Calculated properties

orthorhombic ordered SrScAgTe₁.₅Se₁.₅ in Amm2, #38 | PBEsol | strong-absorption onset (α = 10 μm⁻¹): 1.682 eV | reflectivity R(λ = 589 nm): 38.21 % | n(589 nm): 3.954 | extinction coefficient κ (λ = 589 nm): 1.027 | n(193 nm): 1.621 | extinction coefficient κ (λ = 193 nm): 2.040
NaLiMg4In2Se8 in Pm | PBEsol | strong-absorption onset (α = 10 μm⁻¹): 2.630 eV | reflectivity R(λ = 589 nm): 21.37 % | n(589 nm): 2.703 | extinction coefficient κ (λ = 589 nm): 0.195 | n(193 nm): 1.984 | extinction coefficient κ (λ = 193 nm): 1.692